r²SCAN run on PrV2Al20 [Fd-3m] finished: atomic volume = 16.4 Å³/atom
r²SCAN run on Ba5In5Si [P-6m2, No. 187] finished: compression modulus = 30 GPa
r2SCAN+rVV10 run on HgORb2 [Cm, No. 8] finished: conduction-band effective mass = 1.00 m_0
r²SCAN run on AgAu4Ge [Amm2, No. 38] finished: number of electrons in occupied 4p states per Ge atom = 2.7, DOS-weighted average of E − EF over occupied Ge 4p states = -4.24 eV
r²SCAN run on HfIrRuZr [F-43m, No. 216] finished: ε2^inter(0.5 eV) = 47, ε2^inter(0.75 eV) = 27, ε2^inter(1 eV) = 20, ε2^inter(1.25 eV) = 17, ε2^inter(1.5 eV) = 14, ε2^inter(2 eV) = 15
r2SCAN+rVV10 run on C8H10Cl6Mo2O5S [P-1, No. 2] finished: atomic volume = 13.6 Å³/atom
r²SCAN run on CaC2-type C2Lu [I4/mmm, No. 139] finished: plasma energy = 7.27 eV, square root of the mean-square Fermi velocity = 10.8 ×10⁵ m/s, interconnect figure of merit ρλ = 10.3 ×10⁻¹⁶ Ω m², minimum unscreened plasma frequency = 6.84 eV, maximum Drude plasma frequency = 8.06 eV, resistivity × MFP along the best axis = 8.37 ×10⁻¹⁶ Ω m²
r²SCAN run on CoSbY2 [P21/m, No. 11] finished: elastic stiffness constant C46 = 6.8 GPa
r²SCAN run on CaIr6Ga12 [R-3m] finished: number of electrons in occupied 5d states per Ir atom = 8.1, DOS-weighted average of E − EF over occupied Ir 5d states = -2.71 eV, number of electrons in occupied 4s states per Ga atom = 1.1, DOS-weighted average of E − EF over occupied Ga 4s states = -6.75 eV, number of electrons in occupied 4p states per Ga atom = 2.1, DOS-weighted average of E − EF over occupied Ga 4p states = -3.88 eV
HSE06 run on C7H8N2S [P21/c, No. 14] finished: calculated smallest valence-to-conduction band separation at the same k-point = 3.74 eV, calculated energy gap including spin-orbit interaction = 3.74 eV
r²SCAN run on BiIn3O8Sr2 [R3m, No. 160] finished: Bader volume averaged over Sr sites = 18.2 Å³, Bader volume averaged over Bi sites = 25.0 Å³, Bader volume averaged over In sites = 12.2 Å³, Bader volume averaged over O sites = 15.7 Å³
r²SCAN run on Cu3FePd4 [P4/mmm, No. 123] finished: zz component of the Fe electric-field-gradient tensor in its principal axis system = -1.32 ×10²¹ V/m², ηQ(Fe) = 0.00, zz component of the Pd electric-field-gradient tensor in its principal axis system = -2.16 ×10²¹ V/m², ηQ(Pd) = 0.46, magnitude of the Pd quadrupole coupling constant = 34.5 MHz, highest NQR transition frequency for Pd = 9.98 MHz
r2SCAN+rVV10 run on C12H6N2S3 [P-1] finished: E_form = 0.13 eV atom⁻¹
r2SCAN+U run on CuF6Ru [P-1, No. 2] finished: magnetic polarization J = 0.35 T
r²SCAN run on Ba3In2Rh4 [C2/m, No. 12] finished: zz component of the In electric-field-gradient tensor in its principal axis system = 21.1 ×10²¹ V/m², ηQ(In) = 0.26, magnitude of the In quadrupole coupling constant = 393 MHz, highest NQR transition frequency for In = 65.1 MHz
r²SCAN run on Rh4CuZn5 [P4/mmm] finished: zz component of the Cu electric-field-gradient tensor in its principal axis system = -4.11 ×10²¹ V/m², ηQ(Cu) = 0.00, magnitude of the Cu quadrupole coupling constant = 21.9 MHz, highest NQR transition frequency for Cu = 10.9 MHz